orthorhombic zirconium silicide (ZrSi2) (Cmcm), zinc diffusion via vacancies, on Si's site, paired with a Si vacancy, axes c < a < b | optB86b-vdW on r²SCAN geometries (remark: the same calculation in r2SCAN missed its lab check) | diffusion activation energy at constant vacancy concentration 1.39 eV
cubic gallium antimonide (GaSb) (F-43m), Sb knock-on, 13.1 eV PKA bonded to 4 Ga, 144-atom supercell, 0 K, recoil along [0.75 0.4 1], 54° from the direction to a bonded neighbor, impact parameter 1.4 Å relative to the Sb atom 4.1 Å ahead, single trajectory | r²SCAN molecular dynamics | number of Ga lattice sites left unoccupied 0.00 | number of Sb lattice sites left unoccupied 0.00 | final count of defect atoms (interstitials + shifted atoms + antisites) 2 | N_repl (same-species replacements) 1 | distance between the initial and final positions of the primary knock-on atom (PKA) 4.4 Å
α-Al2O3 (R-3c), Mn on Al's site, net spin 4 μB at charge 0 and 5 μB at charge -1 | HSE06 | configuration coordinate displacement ΔQ for the 0/-1 transition 2.00 amu^½ Å | maximum displacement of any atom between the q = 0 and q = -1 geometries 0.17 Å
amorphous Ga-Zn-O with Ga:Zn = 5:1, O atom (bonded to 3 Ga; 3.24 Å from the defect) at interstitial H (charge -1; as a hydroxyl; nearest metals Ga at 2.4 Å, Ga at 2.5 Å, Ga at 2.5 Å, Ga at 2.7 Å and Ga at 2.9 Å) | HSE06 on r²SCAN geometries (remark: such values missed their lab check; a learned potential made the glass; metals trap two of the electrons; includes a lasting rearrangement of the glass) | ¹⁷O quadrupole coupling constant (C_Q) 4.24 MHz